{"formula": "Sr2SeO5", "sg": "I4mm", "xc": "r2SCAN", "hole effective mass m_h* in the (001) plane [m_e]": 2.0, "effective mass of holes in the c direction [m_e]": 11}
{"formula": "RbKSn2Sb2", "sg": "P3m1", "xc": "r2SCAN+rVV10", "hole effective mass m_h* in the (001) plane [m_e]": 1.1, "effective mass of holes in the c direction [m_e]": 0.14}
{"formula": "RbBrCl₆", "sg": "C2/m", "xc": "r2SCAN+rVV10", "effective hole mass along a direction tilted 21° from the normal to the a–b plane [m_e]": 1.5, "hole effective mass along the b axis [m_e]": 2.2, "m_h* at 9° from [101̄] [m_e]": 5.2}
{"formula": "CaBi(BF4)F6", "sg": "P21/c", "xc": "r2SCAN", "effective mass of holes in the c direction [m_e]": 18, "hole effective mass along the b axis [m_e]": 20}
{"formula": "TlPbMn₂Cl₈", "sg": "P3̄", "xc": "r2SCAN+U+rVV10", "hole effective mass m_h* in the (001) plane [m_e]": 5.2, "effective mass of holes in the c direction [m_e]": 3.1}
{"formula": "AgB₂PO₆", "sg": "C2/c", "xc": "r2SCAN+rVV10", "m_h* (5° from c) [m_e]": 2.3, "hole effective mass along the b axis [m_e]": 11, "hole effective mass m_h* at 5° from the (100) normal [m_e]": 28}
{"formula": "TmYO2(CN2)", "sg": "P3m1", "xc": "r2SCAN", "hole effective mass m_h* in the (001) plane [m_e]": 2.8, "effective mass of holes in the c direction [m_e]": 3.6}
{"formula": "VSb₂Se₄", "sg": "C2/m", "xc": "r2SCAN+rVV10", "hole effective mass along the b axis [m_e]": 2.1, "hole effective mass m_h* at 10° from the (100) normal [m_e]": 3.0, "m_h* (10° from c) [m_e]": 8.7}